Simulation summary

Within DFT (PBEsol), AlB2-type niobium diboride is found to have a R(589 nm) of 69.06 %, an index of refraction at 589 nm of 2.024, an extinction coefficient κ (λ = 589 nm) of 4.126, an index of refraction at 193 nm of 2.457 and an extinction coefficient κ (λ = 193 nm) of 2.046.

Within DFT (PBEsol), tetragonal Pd₂CuIn (#123) is found to have a R(589 nm) of 61.15 %, an index of refraction at 589 nm of 2.266, an extinction coefficient κ (λ = 589 nm) of 3.559, an index of refraction at 193 nm of 1.435 and an extinction coefficient κ (λ = 193 nm) of 1.618.

monoclinic Ga₆N₂P₃Sb (#6) was studied in DFT (PBEsol), where its R(589 nm) equals 33.77 %, its index of refraction at 589 nm equals 3.562, its extinction coefficient κ (λ = 589 nm) equals 0.838, its index of refraction at 193 nm equals 1.584 and its extinction coefficient κ (λ = 193 nm) equals 2.599.

Within DFT (PBEsol), cubic Ba₂ScMoO₆ (#225) is found to have a R(589 nm) of 12.47 %, an index of refraction at 589 nm of 2.091, an extinction coefficient κ (λ = 589 nm) of 0.022 and an index of refraction at 193 nm of 2.481.

URu2Si2 (I4/mmm) was studied in DFT (PBEsol) (remark: not the ground state), where its R(589 nm) equals 60.60 %, its index of refraction at 589 nm equals 4.212, its extinction coefficient κ (λ = 589 nm) equals 3.949, its index of refraction at 193 nm equals 2.274 and its extinction coefficient κ (λ = 193 nm) equals 1.845.

CsCl-type NiTi (external pressure of 4 GPa) was studied in DFT (PBEsol), where its R(589 nm) equals 31.40 %, its extinction coefficient κ (λ = 589 nm) equals 1.386, its index of refraction at 193 nm equals 0.773 and its extinction coefficient κ (λ = 193 nm) equals 1.870.

Within SCAN, cubic inverse perovskite Ca₃GeO (+3% biaxial strain parallel to (001)) is found to have a R(589 nm) of 36.41 %, an index of refraction at 589 nm of 3.338, an extinction coefficient κ (λ = 589 nm) of 1.476, an index of refraction at 193 nm of 1.176 and an extinction coefficient κ (λ = 193 nm) of 1.515.

IrSeSO8 (Cm) was studied in rev-vdW-DF2, where its R(589 nm) equals 15.05 %, its index of refraction at 589 nm equals 2.149, its extinction coefficient κ (λ = 589 nm) equals 0.449, its index of refraction at 193 nm equals 1.870 and its extinction coefficient κ (λ = 193 nm) equals 0.953.